Calculated properties

1. amorphous InGaZnO_x (In/Ga/Zn molar ratio 3/1/1), O atom (bonded to 1 In, 1 Ga and 2 Zn; 3.56 Å from the defect) at interstitial H (charge -1; as H on metal; nearest metals Zn at 1.6 Å, In at 2.3 Å, In at 2.6 Å, Zn at 3.7 Å and Ga at 3.7 Å): HSE06 on r²SCAN geometries (remark: such values missed their lab check; a learned potential made the glass; usually not the lowest form at this charge; includes a lasting rearrangement of the glass) quadrupole coupling C_Q of ¹⁷O -3.00 MHz
2. freestanding WSe2 monolayer with adsorbed SiHCl3, associative (non-dissociative) adsorption at 0.66 nm⁻²: r²SCAN+rVV10 shortest nonbonded distance from adsorbate Cl to surface Se 3.83 Å, largest change in Si-Cl bond length on adsorption 0.002 Å, largest change in Si-H bond length on adsorption 0.000 Å
3. pristine rhodium (111) substrate, F atom (in F4W; bonded to W; one of 4 alike) of the adsorbed product of the step WF5* → WF4* + F* (earlier: WF6 dissociates at its bond to F), at a coverage of 1.01/nm²: PBEsol ΔSCF on r²SCAN+rVV10 geometries (remark: its lab check passed, but had no case like this; the product may have lower forms) core-level F 1s binding energy (from the Fermi level, calibrated to one measured line) 684.56 eV
4. HZO (HfZrO4) (space group Pc), H_i–Ta_Hf center, net magnetization 1 μB (q = +1), 0 μB (q = 0), metastable geometry for q = +1: DFT (r2SCAN) (remark: one charge is never the lowest (negative U); one vibration describes it poorly; the host also self-traps holes; from an extrapolated curve; such barriers missed their lab check, and real ones can be far lower) Marcus capture barrier (hole capture at charge 0) 0.01 eV
5. amorphous Al2O3/amorphous InGaZnO4 heterostructure, O atom (bonded to 1 H at 0.99 Å, 1 Ga at 1.91 Å and 1 Zn at 1.98 Å; bonded to the added H; 1.5 Å into the amorphous InGaZnO4 from the interface) at Fe on Ga's site with added H (charge +1; spin moment 5 μB; 1.6 Å into the amorphous InGaZnO4 from the interface) in a stack: hybrid DFT (HSE06) (remark: one small model of the interface) intrinsic-atomic-orbital (IAO) charge of O (ground state) -0.85 e
6. zinc-blende gallium arsenide (space group F-43m), v_Ga–S_As center, charge -1, spin 1/2, about Cs symmetry, nucleus: As with 3 Ga at 2.43 to 2.47 Å, with the most spin, mean of 2 alike: hybrid DFT (HSE06) quadrupole coupling eQVzz/h of ⁷⁵As 49.5 MHz, field-gradient asymmetry η 0.41, net spin on the atom (in its Voronoi cell) 0.271 electrons, net s spin on the atom (in its PAW sphere) 0.019 electrons, net p spin on the atom (in its PAW sphere) 0.136 electrons
7. MgO (space group Fm-3m), Rh on Mg's site, net spin 0 μB at charge +1 and 1 μB at charge 0: DD-r²SCAN + one-dimensional multiphonon theory with HSE06 coupling (remark: from an extrapolated curve; other routes probably dominate; depends on where the coupling is taken; such values missed their lab check badly, and real capture can be far faster) direct multiphonon capture cross-section at 300 K (electron capture at charge +1) 7.5e-20 cm²
8. the gas-phase ligand exchange NbHCl4 + SiH4 → NbH2Cl3 + SiH3Cl: ωB97X-D3(BJ) Nb-Cl distance (reacting bond in the first reactant) 2.25 Å, Nb-Cl Mayer bond order (reacting bond in the first reactant) 1.14, Hirshfeld charge on the Nb in the first reactant 0.70 e, Si-H distance (reacting bond in the second reactant) 1.48 Å, Si-H Mayer bond order (reacting bond in the second reactant) 0.96, Hirshfeld charge on the Si in the second reactant 0.29 e
9. bare tetragonal SrTiO3(001), TiO2-ended, ordered monolayer of the amine C10H6F17N (R-NH2 → RNH2*, R = 1H,1H,2H,2H-perfluorodecyl), 1.65 molecules/nm², 1 per cell: rev-vdW-DF2 (remark: this kind of calculation missed its lab check; such tilts were far too large) tilt of the tails from the surface normal 67 degrees
10. gaseous TeMe(CF3), name: methyl(trifluoromethyl)tellurium: G0W0@ωB97X-D3(BJ)//ωB97X-D3(BJ) binding energy of occupied level 1 (counted from the highest, with levels of like energy grouped) 8.7 eV
11. interstitial O near the interface of SiO2 on Si(001) (model 3), 2.4 Å into the amorphous SiO2 from interface 1, bonded to 2 Si at charge 0, bonded to 2 Si at charge -2: DFT (r2SCAN) (remark: one site in one model; the defect moves or rebonds away from this site; its depth differs with its charge; the same calculation in HSE06 missed its lab check) transition level above valence band of Si (0/-1) 0.02 eV, transition level above valence band of Si (-1/-2) 0.72 eV
12. Ta(NtBu)(NEt2)3 adsorbed on Ge(100)-(2×1), with one OH and one H on each dimer, and every OH on the same side of the row, coverage 0.39 per nm², reacted: TaC16H40N4 (with H from the surface, on O): rev-vdW-DF2//r²SCAN+rVV10 (remark: not checked against measurements; other products may be lower) reactive adsorption energy from the gas (negative if exothermic) -1.63 eV
13. cleavage of the Zr–O bond of the zirconium silicate cluster model ZrF3-OSi(OH)3 by OH⁻ in water, hydrolysis in 1 M etchant with 3 extra explicit solvent waters: LC-ωPBE-D3(BJ)/SMD//B3LYP-D4 (remark: this method missed its lab check; the metal has fewer neighbors than in many solids, so may react far more easily than its film; the metal may hold too few waters; ωB97M-V's barriers on metals are below measured ones; forms with a further bridge, which can be much lower, were left out) Gibbs energy barrier at 25 °C (largest rise from the reactants or any minimum reached first) 44.5 kJ/mol, log10 of the Eyring rate per bond in s⁻¹ (25 °C, 1 mol/L of etchant) 5.0
14. ferroelectric orthorhombic hafnium oxide, Fe_i defect: DFT (r2SCAN) distance from the Fe atom to its nearest neighbour, O (charge +5) 1.81 Å, distance from the Fe atom to its nearest neighbour, O (charge +4) 1.82 Å, distance from the Fe atom to its nearest neighbour, O (charge +3) 1.85 Å, distance from the Fe atom to its nearest neighbour, O (charge +2) 1.91 Å, distance from the Fe atom to its nearest neighbour, O (charge +1) 1.91 Å, distance from the Fe atom to its nearest neighbour, O (charge -1) 1.93 Å
15. hydroxylated α-Al2O3(1-102), with 4.1 terminal OH and 4.1 bridging OH per nm², surface Al atom (bonded to 5 O, and to S of the adsorbate; 1.6 Å below the adsorbate-free surface's top heavy atom) beside intact adsorbed EtSH, coverage 0.82 per nm²: HSE06 ΔSCF on r²SCAN+rVV10 geometries (remark: its lab check passed, but had no case like this; its calibration, in a metal, may not carry over; at best metastable, as a reacted form is lower) core-level Al 2p3/2 binding energy (from the vacuum level of the adsorbate-free surface, calibrated to one measured line) 79.02 eV
16. interstitial H in amorphous In-Sb oxide (In:Sb = 5:1), charge -1, with H bonded to In at 1.87 Å, In at 1.88 Å, In at 2.31 Å, and 2.35 Å from the nearest O: DFT (r2SCAN) (remark: a learned potential made the glass; this method's wavenumbers just missed their lab check) highest harmonic wavenumber of H 1505 cm-1, Bader charge of H -0.44 e